Computed values

Compound, System, Method, O-Mg distance at the transition state (a bond that the reaction forms) [Å], H-Cl distance at the transition state (a bond that the reaction forms) [Å], H-O distance at the transition state (a bond that the reaction breaks) [Å], "Cl-Mg distance at the transition state (a bond that the reaction breaks, shorter of two) [Å]", "Cl-Mg distance at the transition state (a bond that the reaction breaks, longer of two) [Å]", Lower bound on the transition state's imaginary frequency [cm-1]
MgCl2(10-14), "ligand transfer Cl* + CF3COOH → CF3COO* + HCl, which hands CF3COO to a top Mg atom (originally bonded to 5 Cl), 1.56 nm² cell", r²SCAN+rVV10, 2.05, 1.38, 1.49, 2.63, 3.01, 84